Computed values

According to HISS, U3Si2C2 (I4/mmm) (remark: doubtful: it relaxed to a cell whose proportions differ from the given one's by over 8%) has a magnetic moment per atom of 1.0 Bohr magnetons per atom.
At the PBEsol level, IrNi5 (C2/m) shows a magnetic moment per atom of 0.5 Bohr magnetons per atom.